DFT results

MS2 predicts that In3Sb3SeTe4S4 [Cm] (remark: doubtful: it includes the strain energy of another functional's geometry) has an energy of mixing from In3Sb3SeTe8 and In3Sb3SeS8 in the Cm structure of 18.21 meV/atom.